Formula & Space group & Case & Theory & Remark & Result \\
\hline
Mg2STe & I-42d & (110) surface, 6.4 Å film & DFT (r2SCAN) & - & electron affinity (EA) 2.85 eV \\
(110) Pd$_{2}$AuBi surface & #225 & thickness t = 9.3 Å & hybrid DFT (HSE06) & doubtful: it includes the strain energy of another functional's geometry & surface energy γ 0.79 J m⁻² \\
(11$\bar{2}$0) TaNi$_{2}$P$_{2}$ surface & #164 & thickness t = 14.6 Å & hybrid DFT (HSE06) & - & DOS within ~0.2 eV of E$_{F}$ 0.351 states/eV per atom \\
RbNiInCl6 & P312 & - & DFT (LDA) & doubtful & directional harmonic mean hole mass ⟨1/m$_{h}$*⟩⁻¹ 9.193 m_e \\
Ga$_{2}$SnI$_{6}$ & #146 & - & rVV10 & - & formation energy from the elements -0.83 eV per atom \\
RbO2F2 & C2/m & (100) surface, 13.3 Å film & HSEsol & - & work function φ 6.78 eV \\
ZnSb$_{2}$ & #96 & - & DFT (r2SCAN) & - & volume per atom 31.2 Å^3/atom \\
Rb$_{2}$AgCoCl$_{6}$ & #225 & substitutional O impurity at the Cl site, 1 in every 24 substituted & r²SCAN+rVV10 & doubtful: the run may have ended in a false, metastable or unconverged electronic or spin state & substitutional energy 1.00 eV \\
Y3ZnAl2 & P4/mmm & Si substituting for Al, 1 in 8 & DFT (PBEsol) & - & substitutional energy -0.30 eV \\
LaAlGeO5 & C2/c & neutral O vacancy (next to 2 Al), 32-atom cell & hybrid DFT (HSE06) & - & largest displacement magnitude among host-lattice atoms 0.041 Å \\
Ti$_{8}$CO$_{4}$ & #115 & neutral Ti interstitial, pure-element reservoirs, 26-atom supercell & DFT (r2SCAN) & - & ΔE$_{f}$ 5.49 eV \\
(110) FeRh$_{2}$In surface & #225 & thickness t = 4.4 Å & r²SCAN+rVV10 & - & net magnetic moment μ 1.14 μB per atom \\
(110) Sc$_{4}$TiIr$_{5}$ surface & #123 & thickness t = 6.5 Å & HSEsol & - & work function φ 4.36 eV \\
Ca2La2Ir8As7P & I4mm & - & PET-OMat-S (machine-learned potential) & - & formation energy from the elements -0.65 eV per atom \\
LaPbSbO$_{6}$ & #149 & neutral Cu in an interstitial position, 27-atom host supercell & hybrid DFT (HSE06) & doubtful & calculated largest gap near E$_{F}$ 1.304 eV \\
triiron silicide & #225 & substitutional Zr impurity at the Fe site (next to 4 Fe and 4 Si), 1 in every 24 substituted & DFT (r2SCAN) & - & substitutional energy 0.84 eV \\